{"compound": "AlN in the flat-layer P6_3/mmc-type hexagonal structure (planarity imposed), with Zn on 4.17% and Ti on 4.17% of cation sites", "system": "stress-free, one quasi-random Al44Zn2Ti2N48 cell", "method": "r²SCAN+rVV10", "mean Bader charge of Al [e]": 2.53, "mean Bader charge of Zn [e]": 1.16, "mean Bader charge of Ti [e]": 2.07, "mean Bader charge of N [e]": -2.45}
{"compound": "antipolar orthorhombic (Pbca) Hf0.5Zr0.5O2 with Al on 3.12% of the cation sites, Y on 3.12% of the cation sites and compensating vacancies on 1.56% of the O sites", "system": "stress-free, one quasi-random Hf15Zr15AlYO63 cell", "method": "r²SCAN+rVV10", "mean Bader charge of Al [e]": 2.59, "mean Bader charge of Hf [e]": 2.73, "mean Bader charge of Zr [e]": 2.68, "mean Bader charge of Y [e]": 2.25, "mean Bader charge of O [e]": -1.36}
{"compound": "orthorhombic Pca2_1 HfO2 with Al and Gd on 3.12% and 3.12% of the cation sites and compensating V_O on 1.56% of the O sites", "system": "stress-free, one quasi-random Hf30AlGdO63 cell", "method": "r²SCAN+rVV10", "mean Bader charge of Al [e]": 2.57, "mean Bader charge of Hf [e]": 2.73, "mean Bader charge of Gd [e]": 2.21, "mean Bader charge of O [e]": -1.38}
{"compound": "wurtzite-type AlN with gadolinium substituted on 16.7% of the cation sites", "system": "(0001) film at -1% biaxial strain, one quasi-random Al40Gd8N48 cell", "method": "r²SCAN+rVV10", "mean Bader charge of Al [e]": 2.49, "mean Bader charge of Gd [e]": 1.86, "mean Bader charge of N [e]": -2.39}